Computed values

We ran r²SCAN ΔSCF on r²SCAN+rVV10 geometries on a surface Al atom (bonded to F and 3 N; 1.7 Å below the adsorbate-free surface's top heavy atom; one of 3 alike) beside reacted AlCl3 (split into AlCl2 (on Al and F) and Cl (on Al)) on F/AlN(0001) at θ = 0.75 F per surface Al (adsorption density 1.00 nm⁻²) (remark: its lab check passed, but had no case like this; the slab has an unscreened polarization field; other products may be lower) and found that its Al 2p3/2 final-state shift vs. the substrate line is 0.42 eV.